DFT results

r2SCAN meta-GGA predicts that NdBO3 (neodymium orthoborate) (P-1) has a ΔEf of -3.3 eV per atom.
r2SCAN meta-GGA gives SrCuScS3 (Cmcm) a cell volume per atom of 20 A^3/atom.
r2SCAN+rVV10 and r2SCAN predicts that BaBi2F12 (P1) (remark: signs depend on the cell's orientation) has a piezoelectric stress coefficient e11 of -0.15 C/m², a piezoelectric stress coefficient e12 of -0.07 C/m², a piezoelectric stress coefficient e13 of 0.13 C/m², a piezoelectric stress coefficient e14 of -0.12 C/m², a piezoelectric stress coefficient e15 of -0.15 C/m² and a piezoelectric stress coefficient e16 of -0.10 C/m².
r2SCAN meta-GGA predicts that Sr2BiScO6 (P21/c) (at 600 K) has a cubic anharmonic force as a percentage of the harmonic force at classical thermal displacements of 22, a four-phonon percentage of the total scattering rate of heat-carrying phonons of 15 and a percentage of κ_lat carried by phonon coherences of 29.
r2SCAN + SOC predicts that p-type conduction in NbVO5 (Pnma) has an absolute Seebeck coefficient S(T = 600 K) at doping level N = 1e+18 cm⁻³ of 751 μV K⁻¹, an absolute Seebeck coefficient S(T = 600 K) at doping level N = 1e+19 cm⁻³ of 552 μV K⁻¹, an absolute Seebeck coefficient S(T = 600 K) at doping level N = 1e+20 cm⁻³ of 354 μV K⁻¹ and an absolute Seebeck coefficient S(T = 600 K) at doping level N = 1e+21 cm⁻³ of 162 μV K⁻¹.
HSE06 hybrid DFT gives Ag2MgSiS4 (I-42m) a high-frequency dielectric constant of 4.98, a real part of the refractive index of 2.23, a birefringence magnitude of 0.122, a sub-bandgap reflectance of 0.145 and an electronic polarizability of 23.6 Å³ per formula unit.
r2SCAN meta-GGA predicts that Ba3W2O9 (R-3m) has a ΔEf of -2.9 eV per atom.
r2SCAN+rVV10 and r2SCAN predicts that GaPTeSe3 (P1) (remark: signs depend on the cell's orientation) has a piezoelectric stress coefficient e11 of 0.10 C/m², a piezoelectric stress coefficient e12 of -0.05 C/m², a piezoelectric stress coefficient e13 of -0.02 C/m², a piezoelectric stress coefficient e14 of 0.13 C/m², a piezoelectric stress coefficient e15 of 0.12 C/m² and a piezoelectric stress coefficient e16 of 0.00 C/m².